LiSb2 in Pa-3, No. 205 by PBE -> theoretical bandgap 0.00 eV
PtTe in R-3m, No. 166, biaxially strained by +1.5% in the (0001) plane by vdW-DF-cx -> D(E) averaged from about 0.2 eV below to about 0.2 eV above E_F 0.526 states/eV per atom, average v_F 7.326 10⁵ m/s, E_strain 5.332 meV/atom, mean in-plane stress σ_∥ (positive = tensile) 2.128 GPa
AsTaO4 in Pnna by PBE (remark: doubtful) -> directionally averaged hole effective mass (harmonic mean) 5.919 m0
AgTaO3 in Pm-3m, -2% biaxial strain in the (001) plane by LDA -> conduction-band effective mass 0.34 m0
InGaN2 in R-3m, No. 166 by PBEsol -> cell length a 3.138 Å, c 15.45 Å, ρ 8.035 g/cm³, mean distance to the closest neighbouring atom 2.189 Å, minimum first-shell coordination distance d_min of Ga 2.154 Å, longest center-to-vertex distance in the Ga coordination polyhedron 2.154 Å
In3GaN4 in P3m1, No. 156, biaxially strained by +0.5% in the (0001) plane by GFN1-xTB (tight binding) -> cell volume per atom 16.2 Å³ per atom
CdZn2S3 in P3m1, No. 156, biaxially strained by -1.2% in the (0001) plane by PBE0 -> theoretical lowest direct band-gap energy E_dir 3.113 eV
SiGe5N8 in Pm, No. 6, biaxially strained by +1.5% in the (010) plane by PET-OMat-S (machine-learned potential) -> E_strain 6.938 meV/atom, mean in-plane stress σ_∥ (positive = tensile) 5.896 GPa
Cs2CoSe2O6 in C2/m, No. 12 by PBE+U -> theoretical k-mesh bandgap (can be wider than the actual bandgap, values under 0.1 eV given as 0) 3.13 eV
ThTc2Si2 in I4/mmm, No. 139, biaxially strained by -1.6% in the (001) plane by SevenNet-l3i5 (machine-learned potential) (remark: without LO-TO splitting) -> top zone-centre optical mode 337 cm^-1
MgZnSi2O6 in Cm, No. 8 by PBEsol -> conduction-band effective mass 0.38 m0
BaSrTi2O6 in Fm-3m, No. 225, biaxially strained by +4.5% in the (001) plane by rigid-ion Morse (force field) -> E_strain 31.70 meV/atom, mean in-plane stress σ_∥ (positive = tensile) 8.495 GPa
Ag3In3Bi2 in Pm, No. 6, under 1.5 GPa by r2SCAN -> cell length a 5.727 Å, cell parameter along the b axis 4.585 Å, c 7.380 Å, ρ 9.403 g/cm³, mean distance to the closest neighbouring atom 2.888 Å, minimum first-shell coordination distance d_min of Ag 2.816 Å
CoAu2Cu in C2/m, No. 12, biaxially strained by -1% in the (100) plane by SevenNet-0 (machine-learned potential) -> cell volume per atom 15.1 Å³ per atom
InAlN2 in I-42d, No. 122, biaxially strained by +3.6% in the (001) plane by PBEsol -> cell length a 4.869 Å, c 8.765 Å, ρ 5.429 g/cm³, mean distance to the closest neighbouring atom 1.981 Å, minimum first-shell coordination distance d_min of Al 1.914 Å, longest center-to-vertex distance in the Al coordination polyhedron 1.914 Å
cubic PbTiO3 in Pm-3m, No. 221 by GW (G0W0@PBE) -> theoretical bandgap 3.06 eV